crystal, space group, case, functional, remark, E_surf [J/m2]
Ca₂AgIn(110) slab, Pmma, 9.1 Å thick film, MS1, doubtful: it includes the strain energy of another functional's geometry, 0.7
Au2GaSb, I-42d, "(110) surface, 11.2 Å film", optB86b-vdW, doubtful: it includes the strain energy of another functional's geometry, 0.6
Ba₂IrNiZn₆(112̄0) slab, R3̄m, 13.2 Å thick film, DFT (r2SCAN), -, 1.0
Ag₂In(100) slab, Pnma, 11.9 Å thick film, MACE-MPA-0 (machine-learned potential), -, 0.6
ZrNi₂Cu(100) slab, I4/mmm, 7.6 Å thick film, HSE03+SOC, doubtful: it includes the strain energy of another functional's geometry, 2.1
Ag₄CuIn(110) slab, P4/mmm, 4.2 Å thick film, DFT (PBEsol), -, 1.0
ScZnIn2, Cmcm, "(001) surface, 12.4 Å film", DFT (PBEsol), -, 1.0
BaPd₂Sb₂(100) slab, P4/nmm, 9.4 Å thick film, hybrid DFT (HSE06), doubtful: it includes the strain energy of another functional's geometry, 0.7
ZnP2, Pna21, "(100) surface, 18.4 Å film", PBEsol+D3(BJ), -, 0.9
Sr₅AgZn₄(110) slab, P4/mmm, 8.1 Å thick film, DFT (PBEsol), -, 0.6
BaCoTaO5, C2/c, "(110) surface, 10.6 Å film", vdW-DF-C09, doubtful: it includes the strain energy of another functional's geometry, 0.9
VCr2, Cmcm, "(010) surface, 18.2 Å film", DFT (r2SCAN), -, 3.3